DFT results

## Zn2SnO4 (P4122), As on O's site, on the 8d site with 3 Zn + 1 Sn neighbours at a mean 2.04 Å
HSE06 results
remark: the host's gap may be too narrow; not checked against measurements
trap level E_t − E_v (5+/3+): 1.74 eV
trap depth E_c − E_t (5+/3+): 1.57 eV

## amorphous indium gallium zinc oxide with an atomic ratio of In:Ga:Zn = 2:1:2, O atom (bonded to 1 In and 3 Zn at 1.95 to 2.23 Å), pristine structure from quench run 5
HSE06 on r²SCAN geometries results
remark: such values missed their lab check; a learned potential made the glass
C_Q (e²qQ/h) of ¹⁷O: 3.11 MHz

## acetylacetone (enol) adsorbed on bare tetragonal SrTiO3(001), TiO2-ended, molecular adsorbate, areal density 0.83 nm⁻²
ωB97M-V//r²SCAN+rVV10 results
remark: the real surface's reconstruction is left out; at best metastable, as a reacted form is lower in r2SCAN+rVV10
adsorption energy E_ads (negative = exothermic): -1.81 eV

## In2O3 (Ia-3) with Bi on 3.12% of the In sites (9.5×10²⁰ cm⁻³), periodic array of neutral dopants, site beside 6 O, at the undoped r2SCAN lattice, site symmetry -3, no spin-orbit coupling
TASK on r²SCAN geometries results
remark: not checked against measurements; another form is close in energy, and other methods may prefer it
change in energy with doping of the lowest level arising from valence band edge splitting: -0.045 eV
spectral weight (SW) of the lowest of the levels split from the top of the valence band: 51 %
energy of the second-lowest VBM-derived level in the doped crystal relative to the undoped VBM: 0.004 eV
second-lowest-sublevel spectral weight of the split valence band edge E_v: 46 %

## gas-phase dissociative electron attachment e⁻ + Sc(NEtMe)2(OH) → Sc(NEtMe)2 + OH⁻
ωB97M-V//ωB97X-D3(BJ) results
remark: not checked against measurements
reaction threshold energy from thermochemistry at 0 K: 3.88 eV

## unpassivated Ge(100) reconstructed into asymmetric dimers with p(2×2) periodicity, band of the skeletal bend at Ge bonded to three Ge and N (one mode per cell) at the reacting site after the step Hf(NEtMe)4 → Hf(NEtMe)3* + NEtMe*, 1.3 nm² surface cell
r²SCAN+rVV10 results
remark: not checked against measurements; the product may have lower forms
surface-normal component of the infrared intensity per cell: 0.5 km/mol

## HfO2 (No. 29), pair made of a F-on-O substitution and an Y-on-Hf substitution, charge +1, spin 1/2, on the O site with 3 Hf at a mean 2.10 Å, about C1 symmetry, nucleus: Hf with 7 O at 2.03 to 2.28 Å, 4.54 Å from the atom with the most spin
PBEsol on HSE06 geometries results
remark: the electron may be partly the host's own; the isotropic part lacks core polarization
isotropic hyperfine coupling constant of ¹⁷⁷Hf: 1.36 MHz
¹⁷⁷Hf anisotropic hyperfine parameter b (A∥ = a + 2b): 1.96 MHz

## Si–O bond rupture on acid hydrolysis of SiH3-OH with H3O⁺ in aqueous medium, with 3 extra explicit water molecules and 1 M etchant, via an associative route
ωB97M-V/C-PCM//B3LYP-D4 results
remark: this method missed its lab check; the change with temperature is unreliable; probably too high, as the hydronium must stay beside the bond
common logarithm of the transition-state theory (TST) rate per bond per second in 1 molar etchant at 80 °C: 5.5
common logarithm of the transition-state theory (TST) rate per bond per second in 1 molar etchant at 160 °C: 5.5